Calculated properties

[DFT (PBEsol)] NiPtRu4 (Cm), Cm order with 38% unlike pairs: formation energy = 0.09 eV/atom
[DFT (PBEsol)] Ir6VSc (P4/mmm): average DOS within approximately ±0.2 eV of the Fermi level = 0.756 states/eV per atom
[DFT (PBEsol)] LaNiPd3In (R3m): mean atomic volume = 17.5 Å³/atom
[HSE06+D3] COS (R3m): bulk modulus B0 = 5 GPa
[WC] Nb2CaSrO6 (Pmn2_1): calculated VBM–CBM gap = 0.00 eV
[TASK] SrPbBi4O8 (Cm): calculated VBM–CBM gap = 3.26 eV
[DFT (PBEsol)] Sn2Au5Cu5 (P2), at 5 GPa: mean atomic volume = 15.0 Å³/atom
[N12] WMoZrN3 (Imm2): formation energy = -0.42 eV/atom